Calculated properties

Within r²SCAN, orthorhombic Y2Mg3In3 intermetallic (space group Pmmm) is found to have a net magnetization of 0.00 μB per atom.
Within r2SCAN+rVV10, monoclinic InAlTe3 (indium aluminum telluride) (space group Cc) is found to have a net magnetization of 0.00 μB per atom.
Within r²SCAN, Sr4Ti3O10 (space group I4/mmm) is found to have a net magnetization of 0.00 μB per atom.
Within r²SCAN, monoclinic UCo2Ga intermetallic (space group P2_1/m) is found to have a net magnetization of 0.00 μB per atom.
Within optB86b-vdW, monoclinic CdSb2F8 (space group C2/c) is found to have a net magnetization of 0.00 μB per atom.
Within r2SCAN+U, Egyptian blue (CaCuSi4O10) (remark: the magnetic order is undecided) is found to have a net magnetization of 0.06 μB per atom.
Within HSE, rhombohedral BaTiO3 (space group R3m) is found to have a net magnetization of 0.00 μB per atom.
orthorhombic Sc2BiTe (scandium bismuth telluride) (space group Pbcm) was studied in r²SCAN, where its net magnetization equals 0.00 μB per atom.
monoclinic SrLaMgRuO6 (space group Pc) was studied in r²SCAN, where its net magnetization equals 0.00 μB per atom.
Within HSE, orthorhombic ZnAlAsSe (space group Pmm2) is found to have a net magnetization of 0.00 μB per atom.
Within HSE06+D3, rhombohedral Cs2AgGaF6 (cesium silver gallium fluoride) (space group R-3m) is found to have a net magnetization of 0.00 μB per atom.
Within revTPSS, tetragonal TcIn intermetallic (space group I4/mmm) is found to have a net magnetization of 0.00 μB per atom.